{"compound": "Na2Ta2Se3S", "space_group": "P3m1", "method": "GGA-PBEsol", "calculated minimum direct band gap [eV]": 1.212}
{"compound": "Al2Ga2BP5", "space_group": "R3m, No. 160", "system": "ordered, space group R3m, 43% unlike pairs", "method": "PET-OMAD-S (machine-learned potential)", "mean atomic volume [Å^3/atom]": 18}
{"compound": "Mg2TlSbN4", "space_group": "Pmn21, No. 31", "system": "constrained to the Mg2InSbN4 lattice", "method": "GW (G0W0 from PBEsol)", "calculated minimum direct band gap [eV]": 1.514}
{"compound": "Zr2PtNiSi2", "space_group": "R3m, No. 160", "method": "HSE", "remark": "doubtful: it includes the strain energy of another functional's geometry", "E_f [eV atom⁻¹]": -1.0}
{"compound": "Fe2Si", "space_group": "P-3m1, No. 164", "system": "under uniaxial strain of +0.8% in the [0001] direction", "method": "GGA-PBEsol", "mean transverse strain ε_trans [%]": -0.181}
{"compound": "Ga4B3N7", "space_group": "R3m, No. 160", "method": "r2SCAN+SOC", "calculated Eg [eV]": 3.1}
{"compound": "TiPd3Au2", "space_group": "Cmmm, No. 65", "method": "GGA-PBEsol", "DOS within ~0.2 eV of EF [states/eV per atom]": 0.478, "VRH shear modulus G [GPa]": 72.36, "aggregate Young's modulus Y (VRH) [GPa]": 193.0, "ν (Hill average)": 0.334, "longitudinal sound velocity vl (polycrystalline) [km s⁻¹]": 4.589, "polycrystalline shear wave velocity [km s⁻¹]": 2.294}
{"compound": "Ni2GeSi", "space_group": "P21/m, No. 11", "system": "(001) plane strained biaxially by -1%", "method": "r²SCAN", "DOS within ~0.2 eV of EF [states/eV per atom]": 0.277, "elastic strain energy [meV per atom]": 2.467, "avg. in-plane stress (+ = tension) [GPa]": -2.989}